r2SCAN meta-GGA run on AlN (P63mc), Te on N's site at the prismatic stacking fault on (11-20), with a shift of 1/2[1-101], charge +1 finished: Bader charge of Te at the site nearest the fault plane = -1.59 e, dNN(Te), site closest to fault plane = 2.407 Å, Q_Bader(Te), far from the fault = -1.61 e, Te nearest-neighbour distance far from the fault plane = 2.403 Å
r2SCAN meta-GGA run on Si (Fd-3m), cleavage through a sheet of Te on Si sites in the (111) plane, 1.95 Te per nm² or 1 per 4 primitive cells of the plane, neutral cell, cut between atomic planes 2.36 Å apart, with Te in the crystal before cleaving finished: Te Bader charge = -0.52 e, minimum Te-Si distance = 2.615 Å, expansion perpendicular to the sheet = 0.11 Å
r2SCAN meta-GGA run on Nb (Im-3m), Te on Nb's site at the top of the slip by 1/2[1-11] on (110) finished: Bader charge of Te at the site nearest the fault plane = -1.11 e, dNN(Te), site closest to fault plane = 2.847 Å, Q_Bader(Te), far from the fault = -1.09 e, Te nearest-neighbour distance far from the fault plane = 2.921 Å, relaxation volume far from the fault = 2.6 Å^3
r²SCAN (VASP) run on SiC (silicon carbide) (No. 186), Te_Si at the (4,4) quadruple Shockley stacking fault (4SSF) on (0001), 4H polytype, Zhdanov numbers counted towards the Si face, charge 0 finished: Bader charge of Te at the site nearest the fault plane = 1.2 e, minimum Te–C separation for the site nearest the fault plane = 2.085 Å, Te off-site displacement (site nearest the fault plane) = 0.35 Å, Q_Bader(Te), far from the fault = 1.1 e, shortest Te–C bond length far from the fault = 2.095 Å, distance of the Te atom from its ideal site in the bulk-like region far from the fault = 0.36 Å